{"compound": "SnGaIr", "space_group": "#139", "method": "r2SCAN meta-GGA", "shortest Ir–Ga distance [Å]": 2.59, "shortest Ir–Sn distance [Å]": 2.74}
{"compound": "monoclinic Ni3As2O8", "method": "r2SCAN+U", "shortest As–O distance [Å]": 1.68, "shortest Ni–O distance [Å]": 1.99}
{"compound": "CuCoLa2", "space_group": "#38", "method": "r2SCAN meta-GGA", "shortest Co–Cu distance [Å]": 2.76, "shortest La–Cu distance [Å]": 2.94, "shortest La–Co distance [Å]": 3.00}
{"compound": "Ba2AgZrSe5", "space_group": "Cmc21", "method": "r2SCAN+rVV10", "shortest Ag–Se distance [Å]": 2.52, "shortest Zr–Se distance [Å]": 2.63, "shortest Ba–Se distance [Å]": 3.17}
{"compound": "CuLa2Te4", "space_group": "#11", "method": "r2SCAN+rVV10", "shortest Cu–Te distance [Å]": 2.54, "shortest La–Te distance [Å]": 3.20}
{"compound": "La4Sb2AsP", "space_group": "#10", "method": "r2SCAN+rVV10", "shortest La–P distance [Å]": 3.07, "shortest La–As distance [Å]": 3.10, "shortest La–Sb distance [Å]": 3.22}
{"compound": "LiMnPO5H", "space_group": "#2", "method": "r2SCAN+U", "shortest H–O distance [Å]": 0.99, "shortest P–O distance [Å]": 1.52, "shortest Mn–O distance [Å]": 1.89, "shortest Li–O distance [Å]": 1.97}
{"compound": "Pt3IrRh12", "space_group": "#123", "method": "r2SCAN meta-GGA", "shortest Rh–Ir distance [Å]": 2.68, "minimum Rh–Rh interatomic distance [Å]": 2.68, "shortest Rh–Pt distance [Å]": 2.71}
{"compound": "GaNiSm", "space_group": "#62", "method": "r2SCAN meta-GGA", "shortest Ni–Ga distance [Å]": 2.51, "shortest Sm–Ni distance [Å]": 2.82}
{"compound": "Cu2HfTeS2", "space_group": "C2/m", "method": "r2SCAN meta-GGA", "shortest Cu–S distance [Å]": 2.31, "shortest Hf–S distance [Å]": 2.41, "shortest Cu–Te distance [Å]": 2.56}
{"compound": "Y2Zr2S7", "space_group": "Imm2", "method": "r2SCAN meta-GGA", "shortest Zr–S distance [Å]": 2.60, "shortest Y–S distance [Å]": 2.65}
{"compound": "Ga4PdLa", "space_group": "#63", "method": "r2SCAN meta-GGA", "shortest Pd–Ga distance [Å]": 2.44, "minimum Ga–Ga interatomic distance [Å]": 2.61, "shortest La–Ga distance [Å]": 2.96}
{"compound": "Sc2Ce2Si2O", "space_group": "#139", "method": "r2SCAN meta-GGA", "shortest Sc–O distance [Å]": 2.14, "shortest Ce–O distance [Å]": 2.80, "shortest Sc–Si distance [Å]": 2.90}
{"compound": "Y2Pd5Cu2Zn", "space_group": "P4/mbm", "method": "r2SCAN meta-GGA", "shortest Pd–Cu distance [Å]": 2.50, "shortest Y–Cu distance [Å]": 2.66, "shortest Pd–Zn distance [Å]": 2.75}
{"compound": "Al14Ta", "space_group": "#136", "method": "r2SCAN meta-GGA", "minimum Al–Al interatomic distance [Å]": 2.61, "shortest Ta–Al distance [Å]": 2.70}
{"compound": "GaCu3Y2Ge4", "space_group": "#115", "method": "r2SCAN meta-GGA", "shortest Cu–Ge distance [Å]": 2.32, "shortest Ga–Ge distance [Å]": 2.53, "shortest Y–Cu distance [Å]": 3.12}
{"compound": "CuIrCo2Sc4", "space_group": "#166", "method": "r2SCAN meta-GGA", "shortest Sc–Ir distance [Å]": 2.74, "shortest Sc–Co distance [Å]": 2.75, "shortest Sc–Cu distance [Å]": 2.78}
{"compound": "SrCu2As2", "space_group": "P4/nmm", "method": "r2SCAN meta-GGA", "shortest Cu–As distance [Å]": 2.45, "shortest Sr–As distance [Å]": 3.25}
{"compound": "TiP2S6", "space_group": "#146", "method": "r2SCAN+rVV10", "shortest P–S distance [Å]": 2.03, "shortest Ti–S distance [Å]": 2.45}
{"compound": "LaNi2Al", "space_group": "R-3m", "method": "r2SCAN meta-GGA", "shortest Ni–Al distance [Å]": 2.45, "shortest La–Ni distance [Å]": 2.84}
{"compound": "FeMoTa6", "space_group": "#139", "method": "r2SCAN meta-GGA", "shortest Ta–Fe distance [Å]": 2.74, "shortest Ta–Mo distance [Å]": 2.74, "minimum Ta–Ta interatomic distance [Å]": 2.85}
{"compound": "Sn2PrLi", "space_group": "#63", "method": "r2SCAN meta-GGA", "shortest Li–Sn distance [Å]": 2.52, "shortest Pr–Sn distance [Å]": 3.42}
{"compound": "FeAgTl2F6", "space_group": "#148", "method": "r2SCAN+U", "shortest Fe–F distance [Å]": 1.94, "shortest Ag–F distance [Å]": 2.42, "shortest Tl–F distance [Å]": 2.85}
{"compound": "TiInAgS3", "space_group": "#63", "method": "r2SCAN meta-GGA", "shortest Ti–S distance [Å]": 2.43, "shortest Ag–S distance [Å]": 2.48, "shortest In–S distance [Å]": 2.61}